Q: What does r2SCAN+rVV10 give for V-doped antipolar o-ZrO$_2$ (Pbca) with 12.5% V and 3.12% compensating vacancies, both as fractions of the cation sites (σ = 0, single SQS configuration, Zr$_{27}$V$_4$O$_{64}$)?
A: The mean Bader charge of V is 2.32 e, the mean Bader charge of Zr is 2.68 e and the mean Bader charge of O is -1.28 e.

Task: estimate the r2SCAN+rVV10 result for tetragonal P42/nmc Hf$_{0.5}$Zr$_{0.5}$O$_2$ co-doped with V on 12.5% of cation sites and N on 6.25% of anion sites (σ = 0, single SQS configuration, Hf$_{14}$Zr$_{14}$V$_4$O$_{60}$N$_4$) (remark: the tetragonal cell is distorted, and is tetragonal only on average).
Answer: mean Bader charge of V 2.20 e, mean Bader charge of Hf 2.73 e, mean Bader charge of Zr 2.69 e, mean Bader charge of O -1.33 e and mean Bader charge of N -1.25 e